When a two-dimensional structure of SnZrS2Se2 is calculated with RPBE (remark: doubtful), the N(E) within ~0.2 eV of E_F is 0.128 states/eV per atom.

We ran DFT (LDA) on a two-dimensional structure of MoNbS3Se and found that its N(E) within ~0.2 eV of E_F is 0.474 states/eV per atom.

When Sn2Mn3Ta3 (P-6m2, No. 187) is calculated with DFT-PBEsol, the N(E) within ~0.2 eV of E_F is 0.900 states/eV per atom, the electron spin polarization in an energy window around E_F is -15.22 % and the highest spin moment of any atom is 1.938 Bohr magnetons.

When Fe (Fm-3m, No. 225) ((110) plane strained biaxially by +4.5%, remaining dimensions unchanged) is calculated with DFT-PBE, the N(E) within ~0.2 eV of E_F is 1.814 states/eV per atom, the mean Fermi speed is 2.536 10⁵ m/s, the electron spin polarization in an energy window around E_F is 9.95 % and the highest spin moment of any atom is 2.133 Bohr magnetons. Experimentally, unstrained Fe (fcc, Fm-3m) has an ordered moment of 0.7 μB (for Fe, metastable fcc phase).